Task: estimate the r²SCAN result for a random alloy of (Mo0.238Nb0.762)2C (P-31m).
Answer: enthalpy of formation -0.49 eV/atom

Q: What does HSE06 give for Na at the Zn position (Na(Zn)) in ZnInGaO4 (R3m) (remark: further charges may be stable)?
A: The spectral width of the emission at room temperature (e⁻ capture, initial q = 0) is 0.62 eV.

Q: What does HSE06 give for the As–In complex (As(Te)–In(Cd)) in zincblende CdTe?
A: The E_bind (Fermi energy at mid-gap, positive if bound) is 0.62 eV, the E_bind (Fermi energy at the conduction band edge, positive if bound) is 0.62 eV and the E_bind (neutral defects, positive if bound) is 1.97 eV.

Task: estimate the r²SCAN result for a (111)-oriented surface of ScTiRu2 (Fm-3m) (top layer half a layer of Sc, then Ru).
Answer: E_surf 2.65 J/m²